First-principles data

monoclinic Li2B2STe2Se in C2 | PET-MAD-S 1.6 (machine-learned potential) | bulk elastic modulus: 47 GPa
RbKTl2Cu4Te4 in C2/m | r2SCAN | bulk elastic modulus: 35 GPa